A 2D slab of ordered In₀.₅Ga₀.₅Se (P3̄m1, no. 164) (3 layers) was studied in DFT-LDA (remark: doubtful), where its CBM depth below vacuum equals 4.89 eV.

Within DFT-LDA, a 2D slab of ordered PtSe₀.₂₅S₁.₇₅ (P3m1, no. 156) (1 layer) (remark: doubtful) is found to have a CBM depth below vacuum of 4.93 eV.

Within DFT (PBEsol), a (100)-oriented surface of ordered Hf₀.₅Ti₀.₅O₂ (I4̄m2, no. 119) (3.9 Å film) is found to have a CBM depth below vacuum of 3.54 eV.

Within HSE06 hybrid DFT, a (010)-oriented surface of HfSnO₄ (hafnium tin oxide) (Cmmm, no. 65) (3.5 Å film) is found to have a CBM depth below vacuum of 6.09 eV.

Within RPBE, a (001)-oriented surface of RbF (rubidium fluoride) (Fm3̄m, no. 225) (16.4 Å film) is found to have a CBM depth below vacuum of 0.76 eV.

Within DFT-LDA, the (11-20) surface of InAlAsSb (P3m1) (10.8 Å film) is found to have a CBM depth below vacuum of 4.19 eV.

Within DFT (PBEsol), a (112̄0)-oriented surface of Ga₂NP (P3m1, no. 156) (5.3 Å film) is found to have a CBM depth below vacuum of 4.41 eV.

A 2D slab of ordered W₀.₅Mo₀.₅O₂ (Cm, no. 8) (2 layers) was studied in DFT (PBE), where its CBM depth below vacuum equals 5.49 eV.